Compound & Space group & Theory & Result \\
\hline
bastnäsite-type Y(CO$_{3}$)F & - & PBE0 & calculated VBM–CBM gap 7.47 eV \\
La$_{3}$HfSb$_{5}$ & P-31m & r2SCAN+rVV10 & mass per unit volume 7.15 g/cm3; formation energy with respect to competing phases 306 meV/atom; atomisation energy per atom 4.61 eV per atom; D(E$_{F}$) 0.55 per eV per atom \\
GaVO$_{4}$ & Cmcm & r²SCAN & formation energy -2.33 eV per atom \\
Mg3Cd3Mn2Te8 & P21/m & r2SCAN+rVV10 & mass per unit volume 4.76 g/cm3; formation energy with respect to competing phases 31 meV/atom; atomisation energy per atom 2.96 eV per atom \\
TiRh$_{6}$Si$_{4}$ & P-6m2 & r²SCAN & formation energy -0.85 eV per atom \\
SrScCl$_{5}$ & P2$_{1}$/c & r²SCAN & formation energy -2.59 eV per atom \\
SrCaCu$_{2}$P$_{2}$ & P6$_{3}$/mmc & HSE & calculated minimum direct band gap 1.20 eV; mass per unit volume 4.44 g/cm3; formation energy with respect to competing phases 14 meV/atom \\
NaMnO$_{2}$ & P2$_{1}$/c & GGA-PBE & formation energy -1.67 eV per atom \\
K$_{2}$AgCuF$_{6}$ & P4/mbm & r²SCAN & net magnetization 0.00 μB/atom \\
PbHgF$_{4}$ & I4/mcm & HSE & calculated VBM–CBM gap 3.39 eV \\
RbMn2ScS4 & Cmme & r2SCAN+rVV10 & maximum local magnetic moment 4.06 μ_B; magnetization 0.00 T; E(lowest non-FM order) − E(FM) -121 meV per magnetic atom \\
SnAsTe & P-3m1 & r2SCAN+rVV10 & net magnetization 0.00 μB/atom \\
Mn3FeTe4 & I-42m & r2SCAN+rVV10 & mass per unit volume 5.05 g/cm3; formation energy with respect to competing phases 70 meV/atom; atomisation energy per atom 3.54 eV per atom \\
CsTlBiBr$_{5}$ & Ima2 & r2SCAN+rVV10 & mass per unit volume 5.63 g/cm3; atomisation energy per atom 2.83 eV per atom \\
CaMnCo3B4 & P-1 & r²SCAN & atomic volume 10.3 Å³/atom \\
Cs$_{2}$Hg$_{2}$CdTe$_{4}$ & Ibam & HSE & calculated VBM–CBM gap 2.09 eV \\